Calculations on BSb3N [#147] with r2SCAN yield a volume of 23 Å³/atom.

With HSE06, we obtain for YCo3O6 [C2/m] (temperature: 300) a lattice thermal conductivity along the c axis at 300 K (BTE, HSE06) of 19.86 W/m·K.

Calculations on InMo3Re3Se8 [R3] with r2SCAN+rVV10 yield a G of 39 GPa and a modulus of elasticity of 95 GPa.

With r2SCAN, we obtain for Pb2BiCu3O7 [Pmmm] a maximum magnetic moment on an individual atom of 0.40 μB, a saturation magnetisation μ_0M_s of 0.00 T, an absolute spin polarisation at the Fermi level of 0.00 % and an energy by which FM order is favored over the best competing order of -24 meV per magnetic atom.

With r2SCAN, we obtain for LiScPb [#216] a B_0 of 43 GPa.

Calculations on Zn3NF3 [Pm-3m] (temperature: 300) with r2SCAN yield a highest principal lattice thermal conductivity (LTC) at 300 K from an r2SCAN phonon BTE calculation of 5.74 W/m·K, an average LTC at 300 K excluding isotope scattering, from r2SCAN Boltzmann transport calculations of 5.79 W/m·K, a fractional four-phonon contribution to the inverse lifetime of heat-carrying phonons at 300 K from Boltzmann transport theory at the r2SCAN level of 17.0 %, a cutoff MFP giving half of the total lattice thermal conductivity at 300 K by the BTE with the r2SCAN meta-GGA of 18.9 nm, an a-axis lattice thermal conductivity at 300 K (r2SCAN, phonon BTE) of 5.74 W/m·K and a lattice thermal cond. κ_latt ∥ b (T = 300 K, r2SCAN, Boltzmann eq.) of 5.74 W/m·K.

Calculations on TlAl2As3 [#36] (wavelength: 630, thickness: 600, diameter: 10, bias: 0.5, gap: HSE06, bands: semilocal) with HSE06, with r2SCAN's spin-orbit correction yield a calculated absorber energy bandgap (E_g) in the photodiode of 1.36 eV.

With HSE06, we obtain for BeIr2Se4 [Fd-3m] a calculated minimum direct band gap of 1.38 eV.

Calculations on the (10-14) surface of Cr4Al [R-3m] with r2SCAN yield an E_surf of 2.2 J m⁻².

With r2SCAN+rVV10, we obtain for KAlTe2 [I4/mcm] a crystallographic density D_x of 4.21 g/cc, an E_hull (compound itself excluded from the hull) of -84 meV/atom and a cohesive energy (E_coh) of 3.37 eV per atom.

Calculations on the AgHg2GaSCl3(001) surface [#2] with r2SCAN yield an E_surf of 0.1 J m⁻².

With Boltzmann equation in PET-OMat, on a structure that the potential relaxed and DFT didn't, we obtain for SrFe2O4 [#4] (temperature: 300) an average κ_L at 300 K (MLIP, BTE) of 1.34 W/m·K, a κ_L along the highest-κ_L direction (BTE, MLIP, 300 K) of 1.54 W/m·K, a min. principal κ_L (300 K, BTE, MLIP) of 1.14 W/m·K, a max/min LTC anisotropy at 300 K (MLIP-BTE) of 1.36, an isotropic average of κ_l at 300 K in the absence of isotopic disorder (MLFF-based Boltzmann transport calculation) of 1.34 W/m·K and a mean relative phonon linewidth at 300 K (BTE, machine-learning potential) of 4.28 %.

With phonons at Γ and the response to a field (r2SCAN+rVV10), we obtain for CuAsTe [#15] (temperature: 600, bands: hse06, carriers: electrons, doping: 19) a static dielectric constant used in AMSET of 33.6 and an effective polar optical phonon energy ħω_po of 11 meV.

With HSE06, we obtain for GaAl4As5 [#156] a volume of 23 Å³/atom.

With r2SCAN+rVV10, we obtain for Pb3HfSn2O9 [#147] a G of 28 GPa and a modulus of elasticity of 70 GPa.

Calculations on SrCa3Sb4S8F4 [#1] with r2SCAN yield an ε_elec from r2SCAN of 7.22.

Calculations on KNbO2 [P-6m2] with r2SCAN yield a crystallographic density D_x of 5.40 g/cc, an E_hull (compound itself excluded from the hull) of 18 meV/atom and a cohesive energy (E_coh) of 5.57 eV per atom.

With HSE06, we obtain for ZnSiSe3 [#122] a calculated minimum direct band gap of 3.14 eV.

With r2SCAN+rVV10, we obtain for Mg3VS4 [#123] a volume of 17 Å³/atom.

Calculations on Cu2In3Ge [#115] with r2SCAN yield an E_form of 0.0 eV per atom.

Calculations on AcTiO3 [#221] with r2SCAN yield a photon-energy span of the optically clear window above the lowest-lying plasmon mode of 2.38 eV, a CIELAB chroma of 54, a CIELAB lightness of 32, an a* of 53, a b* color value (+ yellow, − blue) of 7 and a lowest plasma energy ħω_p over all polarisations of 1.78 eV.

With r2SCAN, we obtain for the CdAlGe3Si3AsS(010) surface [#8] an E_surf of 1.1 J m⁻².

With r2SCAN+U, we obtain for Fe5O6 [#14] a maximum magnetic moment on an individual atom of 3.90 μB, a saturation magnetisation μ_0M_s of 0.00 T and an energy by which FM order is favored over the best competing order of -97 meV per magnetic atom.

With PBEsol, we obtain for the Li3Pd4Al(310) surface [#229] an E_surf of 1.6 J m⁻².